Q: What does PET-MAD-S 1.6 (machine-learned potential) give for orthorhombic InAl3AsPSb2 (Pmm2, #25)?
A: The longitudinal speed of sound in a polycrystal is 4.810 km/s, the transverse speed of sound in a polycrystal is 2.677 km/s and the elastic Debye temperature is 297.1 K.

Task: estimate the PET-MAD-S 1.6 (machine-learned potential) result for monoclinic TiWN (Cm, #8).
Answer: energy of formation -0.9 eV/atom

Task: estimate the LAK result for a (101)-oriented tetragonal NaMgAs surface (P4/nmm, #129) (d_slab = 11.2 Å).
Answer: calculated band gap 0.9 eV

Task: estimate the PBE+D3(BJ) result for a sheet of ZrMoS4 (Pmmn) (1 layer).
Answer: work function 6.1 eV

Task: estimate the DFT-PBE result for a 2D form of CrSe2.
Answer: lattice constant a 3.456 Å, mean distance to the nearest neighbour 2.489 Å, height between the outermost atoms 2.978 Å and mean distance from Cr to its 6 nearest neighbours 2.489 Å

Q: What does DFT-HSE06 give for a cobalt substitutional on nickel in O1-NiO2 (-0.5% biaxial strain in the (0001) plane, 1/9 doping)?
A: The net spin moment of the cell is 1 μB and the largest spin moment on one atom is 1.091 μB.

Task: estimate the DFT-r2SCAN result for a (100)-oriented orthorhombic TiCu surface (Pnma, #62) (d_slab = 10.4 Å) (remark: doubtful: it includes the strain energy of another functional's geometry).
Answer: surface energy 1.9 J/m2

Task: estimate the DFT-r2SCAN result for Sn2PbO4 (P42/mbc).
Answer: bulk modulus 52 GPa